Simulation summary

Crystal & Space group & Case & Functional & Surface energy [J/m2] \\
\hline
(101) C$_{8}$H$_{8}$DyNO$_{9}$ surface & P-1, No. 2 & top layer O, then O and H & r2SCAN+rVV10 & 0.6 \\
manganese niobium selenide MnNb$_{3}$Se$_{6}$ & P6$_{3}$22, No. 182 & (0001) slab, top layer half a layer of Mn, then 3 Se & DFT-r2SCAN & 0.5 \\
(102) intermetallic YScIr$_{2}$ surface & P4/mmm, No. 123 & top layer Ir, then YSc & DFT-r2SCAN & 1.8 \\
barium aluminum fluoride BaAlF$_{5}$ & P2$_{1}$2$_{1}$2$_{1}$, No. 19 & (100) slab, top layer F, then F, F and F & DFT-r2SCAN & 0.6 \\
(010) intermetallic FeAl$_{2}$ surface & Fddd, No. 70 & top layer Al, then Fe & DFT-r2SCAN & 2.2 \\
calcium manganese oxide Ca$_{2}$MnO$_{4}$ & I4$_{1}$/acd, No. 142 & (101) slab, top layer O, then CaO and Mn & r2SCAN+U & 1.4 \\
(11-1) PtP$_{2}$O$_{7}$ surface & P2$_{1}$/c, No. 14 & top layer O, then O (out of 3 O), O, P, PO$_{2}$, O, 2 O (out of 3 O) and O & DFT-r2SCAN & 1.4 \\
barium titanium oxide Ba$_{2}$Ti$_{3}$O$_{8}$ & C2/m, No. 12 & (100) slab, top layer Ba, then O & DFT-r2SCAN & 0.8 \\
(001) β-V$_{2}$O$_{5}$ surface & - & top layer half a layer of O, then O & r2SCAN+rVV10 & 0.2 \\
lead aluminum oxide PbAl$_{2}$O$_{4}$ & Ama2, No. 40 & (100) slab, top layer half a layer of PbO, then AlO & DFT-r2SCAN & 1.1 \\
lautite (CuAsS) & Pnma, No. 62 & (100) slab, top layer CuS, then As & DFT-r2SCAN & 0.5 \\
(101) intermetallic BaZn$_{2}$Al$_{2}$ surface & I4/mmm, No. 139 & top layer half a layer of Ba, then Al & DFT-r2SCAN & 1.0 \\
barium cobalt niobium oxide Ba$_{4}$CoNbO$_{8}$ & Cmmm, No. 65 & (110) slab, top layer half a layer of Co, then BaO & r2SCAN+U & 0.8 \\
(001) CrB-type ThCo surface & - & top layer ThCo, then ThCo & DFT-r2SCAN & 1.6 \\
(123) intermetallic Y$_{3}$Pt$_{2}$Ga$_{9}$ surface & Immm, No. 71 & top layer 2 Ga, then Ga & DFT-r2SCAN & 1.2 \\
manganese gallium sulfide MnGa$_{2}$S$_{4}$ & I-4, No. 82 & (100) slab, top layer half a layer of S, then half a layer of S and MnGa$_{2}$ & DFT-r2SCAN & 0.6 \\
ZrAuGa & P-6m2 & (0001) surface, ending in half a plane of Zr over Au & DFT-r2SCAN & 1.7 \\
(10-11) NiAs-type VP surface & - & top layer half a layer of V, then P & DFT-r2SCAN & 2.0 \\
strontium indium tantalum oxide SrInTaO$_{5}$ & C2/c, No. 15 & (110) slab, top layer O, then SrIn, O and O & DFT-r2SCAN & 0.9 \\
(100) SrTi(PO$_{4}$)$_{2}$ surface & C2/c, No. 15 & top layer half a layer of Sr, then O & DFT-r2SCAN & 0.8 \\
CaNi2Ge2 & I4/mmm & (103) surface, ending in Ni over Ge & DFT-r2SCAN & 1.1 \\
(10-10) calcite-type CoCO$_{3}$ surface & - & top layer O, then CoCO & r2SCAN+U & 0.9 \\
TbRuB2 & Pnma & (100) surface, ending in Ru over 2 B & DFT-r2SCAN & 2.2 \\
luzonite-type InGa3P4 & P-43m & (210) surface, ending in half a plane of Ga over P & DFT-r2SCAN & 1.1 \\